When the gas-phase reaction Hacac → CH3C(O)CHC(CH2)OH + H (Hacac: acetylacetone (enol)) is calculated with PBE0-D3(BJ) (remark: not checked against measurements), the reaction enthalpy at 298 K is 368.8 kJ/mol and the reaction entropy at 298 K and 1 bar is 109 J/(mol K).
We ran CCSD(T)//ωB97X-D3(BJ) on the gas-phase ligand exchange TaCl5 + AlI3 → TaCl4I + AlClI2 (remark: not checked against measurements) and found that its reaction enthalpy at 298 K is 0.0 kJ/mol.
We ran CCSD(T)//PBE0-D3(BJ) on the gas-phase reaction WBr6 + SiH4 → WHBr5 + SiH3Br (remark: not checked against measurements) and found that its reaction enthalpy at 298 K is -24.3 kJ/mol.
We ran optB88-vdW//PBE0-D3(BJ) on the gas-phase reaction Al(CH3CH(CH2)CH3)2(MeCp) → AlH(CH3CH(CH2)CH3)(MeCp) + CH3C(CH2)CH3 (remark: the same calculation in ωB97M-V missed its lab check) and found that its reaction enthalpy at 298 K is 91.5 kJ/mol.
When the gas-phase insertion ZrCl4 + SiF2 → Zr(SiClF2)Cl3 is calculated with r²SCAN-D4//ωB97X-D3(BJ) (remark: the same calculation in ωB97M-V missed its lab check on transition metals' reaction enthalpies; the bond is only partly broken in the product), the reaction enthalpy at 298 K is -43.3 kJ/mol.
We ran PBE0-D3(BJ)//ωB97X-D3(BJ) on the gas-phase protolysis NiCp2 + CH3OH → Ni(CH3O)Cp + CpH (remark: the same calculation in ωB97M-V missed its lab check on transition metals' reaction enthalpies) and found that its reaction enthalpy at 298 K is 95.2 kJ/mol.
We ran PW6B95-D3(BJ)//ωB97X-D3(BJ) on the gas-phase ligand exchange NbCl5 + AlH3 → NbHCl4 + AlH2Cl (remark: not checked against measurements) and found that its reaction enthalpy at 298 K is -58.2 kJ/mol.
We ran PW6B95-D3(BJ)//ωB97X-D3(BJ) on the gas-phase reaction MoOCl4 + Si(OH)2(OSiH3)2 → MoO(OSi(OH)(OSiH3)2)Cl3 + HCl (second reactant: a molecular model of a geminal silanol; surface modeled: silica) (remark: not checked against measurements; the new group bends back onto the metal, which a surface may not allow) and found that its reaction enthalpy at 298 K is -41.5 kJ/mol.
We ran CCSD(T)//ωB97X-D3(BJ) on the exchange reaction MoO2F2(g) + BH3(g) → MoH(O)2F(g) + BH2F(g) (remark: not checked against measurements) and found that its reaction enthalpy at 298 K is -27.9 kJ/mol.
We ran CCSD(T)//ωB97X-D3(BJ) on the gas-phase protolysis Ni(CH2CHCH2)Cp + N2H4 → Ni(NH2NH)Cp + CH3CHCH2 (remark: the same calculation in ωB97M-V missed its lab check on transition metals' reaction enthalpies; a large T1 diagnostic) and found that its reaction enthalpy at 298 K is 34.5 kJ/mol.
When the gas-phase reaction BEt3 + NH3 → BEt2(NH2) + C2H6 is calculated with PBE0-D3(BJ) (remark: not checked against measurements), the reaction enthalpy at 298 K is -125.5 kJ/mol and the reaction entropy at 298 K and 1 bar is -4 J/(mol K).
When the gas-phase reaction Nb(NtBu)(OtBu)3 → Nb(NtBu)(OH)(OtBu)2 + Me2C=CH2 is calculated with PBE0-D3(BJ) (remark: not checked against measurements), the reaction enthalpy at 298 K is 82.7 kJ/mol and the reaction entropy at 298 K and 1 bar is 202 J/(mol K).
When the gas-phase ligand exchange TiCl4 + SiH3N(CH3)2 → Ti(N(CH3)2)Cl3 + SiH3Cl is calculated with PW6B95-D3(BJ)//ωB97X-D3(BJ) (remark: not checked against measurements), the reaction enthalpy at 298 K is -13.5 kJ/mol.
We ran r²SCAN-D4//ωB97X-D3(BJ) on the gas-phase reaction Si(OCH3)3(CH2CH2CH3) + cyclo[OSiH2OSiH2OSiH2] → Si(OCH3)2(CH2CH2CH3)(OSiH2OSiH2OSiH2OCH3) (second reactant: a molecular model of a siloxane ring of three Si; surface modeled: silica) (remark: not checked against measurements) and found that its reaction enthalpy at 298 K is -56.1 kJ/mol.
When the gas-phase abstraction WO2Cl2 + H → WO2Cl + HCl is calculated with CCSD(T)//ωB97X-D3(BJ) (remark: the same calculation in ωB97M-V missed its lab check on transition metals' reaction enthalpies; strong spin-orbit coupling is left out), the reaction enthalpy at 298 K is 12.3 kJ/mol.
When the gas-phase reaction Si3H8 → Si2H6 + SiH2 is calculated with CCSD(T)//PBE0-D3(BJ) (remark: not checked against measurements), the reaction enthalpy at 298 K is 227.7 kJ/mol.
When the gas-phase reaction BiBr3 + H2O → BiBr2(OH) + HBr is calculated with PBE0-D3(BJ) (remark: not checked against measurements), the reaction enthalpy at 298 K is 85.7 kJ/mol and the reaction entropy at 298 K and 1 bar is 12 J/(mol K).
When the gas-phase reaction GeH3(OiPr) → GeH2 + iPrOH is calculated with r²SCAN-D4//PBE0-D3(BJ) (remark: not checked against measurements), the reaction enthalpy at 298 K is 185.2 kJ/mol.
When the homogeneous gas reaction RhCl(CO)2 + SiF2 → Rh(SiClF2)(CO)2 (bond insertion) is calculated with ωB97M-V//ωB97X-D3(BJ) (remark: this method missed its lab check on transition metals' reaction enthalpies), the reaction enthalpy at 298 K is -219.4 kJ/mol, the Gibbs energy of reaction at 100 °C and 1 bar is -157.6 kJ/mol, the Gibbs energy of reaction at 200 °C and 1 bar is -140.6 kJ/mol, the Gibbs energy of reaction at 300 °C and 1 bar is -123.8 kJ/mol and the Gibbs energy of reaction at 400 °C and 1 bar is -107.1 kJ/mol.
We ran r²SCAN-D4//ωB97X-D3(BJ) on the gas-phase oxidative addition Ir(MeCp) + CH3OH → IrH(CH3O)(MeCp) (remark: the same calculation in ωB97M-V missed its lab check on transition metals' reaction enthalpies; strong spin-orbit coupling is left out) and found that its reaction enthalpy at 298 K is -287.6 kJ/mol.
When the gas-phase reaction SiBr4 + HF → SiFBr3 + HBr is calculated with ωB97M(2)//PBE0-D3(BJ), the reaction enthalpy at 298 K is -51.4 kJ/mol.
When the gas-phase reaction GeMe3(NEtMe) → GeMe3(NHMe) + C2H4 is calculated with PBE0-D3(BJ) (remark: not checked against measurements), the reaction enthalpy at 298 K is 90.3 kJ/mol and the reaction entropy at 298 K and 1 bar is 171 J/(mol K).
We ran optB88-vdW//PBE0-D3(BJ) on the gas-phase reaction CH3C(O)NCH2 → CH3CO + CH2N (remark: not checked against measurements) and found that its reaction enthalpy at 298 K is 295.5 kJ/mol.
When the gas-phase reaction Si(CH3)2(N(CH3)2)2 + Si(OH)(CH3)(OSiH3)2 → Si(CH3)(OSiH3)2(OSi(CH3)2(N(CH3)2)) + HN(CH3)2 (second reactant: a molecular model of a silanol beside a methyl; surface modeled: a low-k organosilicate) is calculated with r²SCAN-D4//ωB97X-D3(BJ) (remark: not checked against measurements), the reaction enthalpy at 298 K is -81.8 kJ/mol.
We ran PW6B95-D3(BJ)//ωB97X-D3(BJ) on the gas-phase reaction Si(CH3)3(OCH3) + Si(OH)3(Si(OH)3) → Si(CH3)3(Si(OH)3) + Si(OH)3(OCH3) (second reactant: a molecular model of an oxygen vacancy, which is an Si-Si bond; surface modeled: silica) (remark: not checked against measurements) and found that its reaction enthalpy at 298 K is -15.1 kJ/mol.
We ran CCSD(T)//PBE0-D3(BJ) on the gas-phase reaction SiHMe3 → SiMe2 + CH4 and found that its reaction enthalpy at 298 K is 218.8 kJ/mol.
We ran rev-vdW-DF2//PBE0-D3(BJ) on the gas-phase reaction Al(iPr-amd)I2 → AlI2 + iPr-amd (iPr-amd: N,N'-diisopropylacetamidinate) (remark: not checked against measurements) and found that its reaction enthalpy at 298 K is 469.2 kJ/mol.
When the gas-phase oxidative addition RhCp + SiH2Cl2 → Rh(SiH2Cl)CpCl is calculated with ωB97M-V//ωB97X-D3(BJ) (remark: this method missed its lab check on transition metals' reaction enthalpies), the reaction enthalpy at 298 K is -145.8 kJ/mol, the Gibbs energy of reaction at 100 °C and 1 bar is -84.6 kJ/mol, the Gibbs energy of reaction at 200 °C and 1 bar is -67.1 kJ/mol, the Gibbs energy of reaction at 300 °C and 1 bar is -49.6 kJ/mol and the Gibbs energy of reaction at 400 °C and 1 bar is -32.1 kJ/mol.
We ran ωB97M-V//ωB97X-D3(BJ) on the abstraction reaction MoO2Br2 + SiH3 → MoO2Br + SiH3Br in the gas phase (remark: this method missed its lab check on transition metals' reaction enthalpies) and found that its reaction enthalpy at 298 K is -55.2 kJ/mol, its Gibbs energy of reaction at 100 °C and 1 bar is -62.5 kJ/mol, its Gibbs energy of reaction at 200 °C and 1 bar is -64.3 kJ/mol, its Gibbs energy of reaction at 300 °C and 1 bar is -66.1 kJ/mol and its Gibbs energy of reaction at 400 °C and 1 bar is -67.9 kJ/mol.
We ran PBE0-D3(BJ) on the gas-phase reaction TiF3 → TiF2 + F and found that its reaction enthalpy at 298 K is 601.4 kJ/mol and its reaction entropy at 298 K and 1 bar is 137 J/(mol K).
When the gas-phase silylation Rh(hfac)(CO)2 + SiH4 → Rh(SiH3)(CO)2 + Hhfac (Hhfac: hexafluoroacetylacetone (enol), hfac: hexafluoroacetylacetonate) is calculated with PW6B95-D3(BJ)//ωB97X-D3(BJ) (remark: not checked against measurements), the reaction enthalpy at 298 K is 106.6 kJ/mol.
When the gas-phase reaction Ru(C2H5)Cp(CO)2 + Si(OH)(CH3)(OSiH3)2 → Ru(OSi(CH3)(OSiH3)2)Cp(CO)2 + C2H6 (second reactant: a molecular model of a silanol beside a methyl; surface modeled: a low-k organosilicate) is calculated with ωB97M-V//ωB97X-D3(BJ) (remark: not checked against measurements), the reaction enthalpy at 298 K is -27.4 kJ/mol, the Gibbs energy of reaction at 100 °C and 1 bar is -6.4 kJ/mol, the Gibbs energy of reaction at 200 °C and 1 bar is -0.2 kJ/mol, the Gibbs energy of reaction at 300 °C and 1 bar is 6.3 kJ/mol and the Gibbs energy of reaction at 400 °C and 1 bar is 13.0 kJ/mol.